Computed values

r2SCAN+rVV10 gives AlEt3 adsorbed on bare bixbyite In2O3(111) (coverage 0.56 per nm², intact) (remark: at best metastable, as a reacted form is lower in r2SCAN+rVV10) an energy cost of deforming the surface to its adsorbed geometry of 0.40 eV, an adsorbate contribution to the deformation energy of 1.05 eV, an interaction term of the adsorption energy, with adsorbate and surface in their deformed geometries of -4.06 eV and a non-local van der Waals contribution to the adsorption energy of -0.66 eV.